Formula	Space group	Case	Functional	Remark	Result
Hf3TiC2N2	C2/m	neutral Hf vacancy (site 3 of 4), 48-atom cell	HSE06 hybrid DFT	-	density of states within about 0.4 eV of the Fermi level 0.184 states/eV per atom
Zr3TiN	No. 166	Fe_Ti, 1 out of 7	r2SCAN meta-GGA	doubtful: the cells may be in different spin or electronic states, so their differences needn't come from the stated change	density of states within about 0.4 eV of the Fermi level 0.808 states/eV per atom; net spin moment of the cell 7.88 μB
Nb2CuZn3	No. 194	Al_Zn, 1 out of 18	N12	-	density of states within about 0.4 eV of the Fermi level 0.865 states/eV per atom
Co2CuSi2	P4/mbm	Au substituting for Co, 1 in 12	v2-sregTM	-	density of states within about 0.4 eV of the Fermi level 0.338 states/eV per atom